First-principles data

With r2SCAN+rVV10, from the Fermi surface, we obtain for hexagonal KW3O9 (space group P6/mmm) a mean plasma frequency of 3.60 eV.
With r2SCAN, from the Fermi surface, we obtain for Pa3Ni6Ga5 (space group Immm) a mean plasma frequency of 2.98 eV.
With r2SCAN+rVV10, from the Fermi surface, we obtain for Lu2Ir2Si (space group Immm) a mean plasma frequency of 4.85 eV.
Calculations on Zr3Sb (space group I-4) with r2SCAN, from the Fermi surface yield a mean plasma frequency of 1.29 eV.
Calculations on CsIn4As2 (space group I4/mmm) with r2SCAN, from the Fermi surface yield a mean plasma frequency of 2.39 eV.
Calculations on Ni2SbTe2 (space group R-3m) with r2SCAN+rVV10, from the Fermi surface yield a mean plasma frequency of 6.03 eV.
With r2SCAN+rVV10, from the Fermi surface, we obtain for SrNi2Ge (space group P6_3/mmc) a mean plasma frequency of 5.19 eV.
Calculations on BaPd2Bi2 (space group P4/nmm) with r2SCAN, from the Fermi surface yield a mean plasma frequency of 3.94 eV.
With r2SCAN+rVV10, from the Fermi surface, we obtain for KLi4Sb4 (space group Immm) a mean plasma frequency of 5.30 eV.
Calculations on Nb6C3P2Cl2 (space group P-3m1) with r2SCAN+rVV10, from the Fermi surface yield a mean plasma frequency of 3.96 eV.
With r2SCAN, from the Fermi surface, we obtain for LuNiSi3 (space group Cmmm) a mean plasma frequency of 4.41 eV.
With r2SCAN, from the Fermi surface, we obtain for Sc3BC (space group R-3m) a mean plasma frequency of 2.63 eV.
With r2SCAN, from the Fermi surface, we obtain for LiRh2Si (space group Fm-3m) a mean plasma frequency of 6.74 eV.
With r2SCAN, from the Fermi surface, we obtain for Rh2NbSn (space group I4/mmm) a mean plasma frequency of 3.68 eV.
Calculations on TaPdTe5 (space group Cmcm) with r2SCAN+rVV10, from the Fermi surface yield a mean plasma frequency of 3.40 eV.
With r2SCAN, from the Fermi surface, we obtain for NaSrNi2N2 (space group P4/mmm) a mean plasma frequency of 4.90 eV.
With r2SCAN, from the Fermi surface, we obtain for ScCoP (space group Pnma) a mean plasma frequency of 1.68 eV.
With r2SCAN, from the Fermi surface, we obtain for Nb3Ni2Rh4B6 (space group P1) a mean plasma frequency of 1.68 eV.
With r2SCAN, from the Fermi surface, we obtain for Ca2Pt2Cd (space group Immm) a mean plasma frequency of 4.97 eV.
Calculations on Ba4Pd3P5 (space group R3) with r2SCAN, from the Fermi surface yield a mean plasma frequency of 1.51 eV.
With r2SCAN+rVV10, from the Fermi surface, we obtain for Ni2TaTe2 (space group C2/m) a mean plasma frequency of 2.67 eV.
Calculations on Zr5Sn3 (space group P6_3/mcm) with r2SCAN, from the Fermi surface yield a mean plasma frequency of 2.46 eV.
Calculations on Y2AlGe2 (space group Immm) with r2SCAN, from the Fermi surface yield a mean plasma frequency of 4.33 eV.
With PBEsol, from the Fermi surface, we obtain for Ta5Mo2B4C4 (space group Immm) a mean plasma frequency of 4.37 eV.